amorphous InGaZnO4 of low density (5.53 g/cm³), In atom (bonded to 6 O; 3.68 Å from the defect) at an O vacancy (charge +2; the missing O was bonded to 3 In and 1 Ga; nearest metals In at 1.7 Å, Ga at 2.5 Å, In at 2.5 Å, In at 2.6 Å and Zn at 3.0 Å) / DFT (r2SCAN) (remark: not checked against measurements; a learned potential made the glass; includes a lasting rearrangement of the glass; without the cell's charged background, about 0.2 eV higher per unit of positive charge; with the core hole its sign may differ) / initial-state In 1s binding-energy shift (relative to its element's mean in the defect-free film): -0.09 eV / initial-state In 1s binding-energy shift (relative to the same atom without the defect): 0.02 eV
single PtS<sub>2</sub> sheet placed on a single polar sheet of CuInP<sub>2</sub>S<sub>6</sub>, (√3×√3)R30° on (1×1), polar layer strained to fit, with PtS<sub>2</sub> on its Cu-bearing face and its dipole pointing toward that face / rev-vdW-DF2 (remark: not checked against measurements) / valence band maximum relative to the vacuum above: -6.062 eV / conduction band minimum relative to the vacuum above: -4.793 eV
loss of H⁺ from [Mn(NH<sub>2</sub>OH)(H<sub>2</sub>O)<sub>5</sub>]²⁺ to form [Mn(NH<sub>2</sub>OH)(OH)(H<sub>2</sub>O)<sub>4</sub>]⁺ in aqueous solution, ligand, in any protonation state: hydroxylamine / r2SCAN-D4/SMD//B3LYP-D4 with 12 explicit outer waters (remark: the same calculation in ωB97M-V/SMD missed its lab check; the method's mean absolute error on like measurements is 2.6 log units) / pKa at 25 °C: 6.1
conversion of adsorbed CH<sub>2</sub> and adsorbed oxygen into adsorbed CH and adsorbed OH on Mo(110) / harmonic transition-state theory on RPBE//rev-vdW-DF2 / log10 of the forward rate constant in s⁻¹ (200 °C, per site at unit coverages): 1.0 / log10 of the forward rate constant in s⁻¹ (300 °C, per site at unit coverages): 3.0 / log10 of the forward rate constant in s⁻¹ (400 °C, per site at unit coverages): 4.4 / log10 of the backward rate constant in s⁻¹ (300 °C, per site at unit coverages): 7.0